With r2SCAN+rVV10, we obtain for Rb$_{2}$AgYCl$_{6}$ in Fm$\bar{3}$m a volume of 29.4 Å^3/atom.
With r²SCAN, we obtain for KCN in P6$_{3}$mc a volume of 30.9 Å^3/atom.